First-principles data

IrCuS2 (100) (space group C2/m), 17.5 Å film by PBEsol → E_vac − E_VBM 4.13 eV
Ga3CdZn2V (space group C2/m) by HSE06 → bulk modulus B 93 GPa
InTlCl6 (space group C2) by PET-OMat-S+D3(BJ) (machine-learned potential) → bulk modulus B 14 GPa
chalcopyrite CuGaS2 (space group I-42d), Zr substituting for Cu, 1 in 8 by PBEsol (remark: doubtful: the moment doesn't fit the electron count, so bands are partly filled on this k-mesh) → net spin magnetic moment per cell 1.609 μB, maximum site-projected spin moment 0.448 μB
NbZr2CN2 (11-20) (space group P-3m1), 9.6 Å film by optB88-vdW → density of states within about 0.2 eV of the Fermi energy 0.357 states/eV per atom
ZnCu2Zr2 (space group P4/mbm), In_Zn defect, 1 in 6 by PET-OMat-S (machine-learned potential) → substitution energy -0.46 eV
Cu4PdY5 (space group P4/mmm), neutral V_Y defect (site 3 of 3), 40-atom cell, from the pure elements by PBEsol → formation energy 2.43 eV
SnRu (110) (space group Pm-3m), 13.6 Å film by optB88-vdW (remark: doubtful) → WF 4.84 eV
La2YAg6Al6 (space group Fmmm) by r2SCAN → density of states within about 0.4 eV of the Fermi energy 0.502 states/eV per atom, mixing energy relative to YAg2Al2 and LaAg2Al2 in the I4/mmm structure 0.856 meV atom⁻¹
Al3Pt3ZrHf2 (space group Amm2) by HSE06 (remark: doubtful: it includes the strain energy of another functional's geometry) → mixing energy relative to HfPtAl and ZrPtAl in the P-62m structure 3.857 meV atom⁻¹
TiMo3S2Te6 (space group P3m1) by rVV10 → density of states within about 0.4 eV of the Fermi energy 0.359 states/eV per atom
CoPd2K2S4 (110) (space group Fmmm), 5.3 Å film by r2SCAN → maximum site-projected spin moment 1.816 μB
SnIrBaGe (100) (space group P4/nmm), 4.2 Å film by r2SCAN → average distance from each atom to its closest neighbor 2.590 Å, geometric slab thickness excluding atomic radii 3.425 Å, minimum nearest-neighbour distance 2.311 Å
VTi2Hf3N6 (space group P3m1), Ru_V defect, 1 in 4 by optB88-vdW → density of states within about 0.4 eV of the Fermi energy 0.390 states/eV per atom, degree of spin polarisation around E_F 5.46 %, net spin magnetic moment per cell 1.903 μB, maximum site-projected spin moment 0.570 μB
rock-salt ZrN (space group Fm-3m), Li_Zr defect, 6.25% Li by r2SCAN → density of states within about 0.4 eV of the Fermi energy 0.309 states/eV per atom
Ga2Al3P5 (space group C2), (100) surface, 12.9 Å film by HSE06 → surface formation energy 1.66 J/m^2